| Compound | System | Method | Remark | Voronoi spin population of the atom [electrons] |
|---|---|---|---|---|
| diamond cubic Si | interstitial Rh, charge 0, spin 1/2, about C2v symmetry, nucleus: Si with 4 Si at 2.35 to 2.36 Å, 4.44 Å from the atom with the most spin, mean of 4 alike | PBEsol on HSE06 geometries | not a gapped ground state in this method; sensitive to the k-mesh | 0.012 |